{"formula": "HfSi2/SiGe(110)", "xc": "r2SCAN meta-GGA", "interface energy [J/m²]": 1.32}
{"formula": "hexagonal Nb2GaC(0001)/orthorhombic MgSiN2(010) stack", "xc": "r2SCAN+rVV10", "remark": "this method failed a lab check: work of separation", "work of separation [J/m²]": 3.02}
{"formula": "R-3m RbLuO2(0001) on R-3m RbTmS2(0001), fit 2", "xc": "r2SCAN+rVV10", "work of separation [J/m²]": 1.08, "shortest distance across [Å]": 2.65, "interface dipole [eV]": -0.217}
{"formula": "B2 VTc(110)/tetragonal HfO2(100) stack", "xc": "r2SCAN+rVV10", "remark": "this method failed a lab check: work of separation", "work of separation [J/m²]": 2.01}
{"formula": "HfO2(001) (tetragonal zirconia type)/Ta(110) interface", "xc": "r2SCAN+rVV10", "remark": "this method failed a lab check: a work of adhesion's change between two substrates", "work of separation [J/m²]": 2.42, "work of adhesion (at most twice the metal's surface energy) [J/m²]": 2.42, "contact angle [degrees]": 98.9}
{"formula": "monolayer BiTeBr stacked on monolayer PbFI", "xc": "r2SCAN+rVV10", "binding energy [meV/Å²]": 9.27, "spacing [Å]": 3.62}
{"formula": "P6422 TaSi2(10-10) on P42/mnm ZnF2(110)", "xc": "r2SCAN+rVV10", "shortest distance across [Å]": 1.73, "interface dipole [eV]": -1.27}
{"formula": "trigonal CaI2(0001)/tetragonal Si3Ge(110) [diamond structure (100)] stack", "xc": "r2SCAN+rVV10", "shortest distance across [Å]": 2.84, "interface dipole [eV]": -0.568}
{"formula": "hexagonal Zr3Al3C5(0001)/hexagonal InGaO3(0001) stack", "xc": "r2SCAN+rVV10", "remark": "this method failed a lab check: work of separation", "work of separation [J/m²]": 2.66}
{"formula": "TiAl/GaAs(100)", "xc": "r2SCAN with HSE06 band edges", "remark": "this method failed a lab check: a barrier's change between two contacts on one III–V crystal; this method failed a lab check: a barrier's change between two nitrides or other such compounds on Si or Ge", "electron barrier [eV]": 0.295, "hole barrier [eV]": 0.930}
{"formula": "B1 NaI(100) grown on tetragonal Ca2ZnN2(001)", "xc": "r2SCAN+rVV10 with HSE06 band edges", "valence offset (film less substrate) [eV]": -3.35, "conduction offset (film less substrate) [eV]": -0.485}
{"formula": "I4/mmm In(101) on F-43m VFeSb(110)", "xc": "r2SCAN+rVV10", "remark": "this method failed a lab check: work of separation", "work of separation [J/m²]": 1.87}
{"formula": "Mg(0001) on YF3(111) (β-YF3 structure)", "xc": "r2SCAN+rVV10", "remark": "this method failed a lab check: a work of adhesion's change between two substrates", "work of separation [J/m²]": 0.500, "work of adhesion (at most twice the metal's surface energy) [J/m²]": 0.499, "contact angle [degrees]": 104}
{"formula": "cubic Xe(100)/sillenite Bi12SiO20(100) stack", "xc": "r2SCAN+rVV10", "work of separation [J/m²]": 0.165, "shortest distance across [Å]": 3.45, "interface dipole [eV]": -0.171}
{"formula": "Hf(0001) on Sr-ended SrHfO3(010) (orthorhombic perovskite structure)", "xc": "r2SCAN+rVV10", "spacing [Å]": 2.52}
{"formula": "spinel MgIn2S4(100)/tetragonal PtS(101) stack", "xc": "r2SCAN+rVV10", "work of separation [J/m²]": 0.820, "shortest distance across [Å]": 2.10, "interface dipole [eV]": 0.508}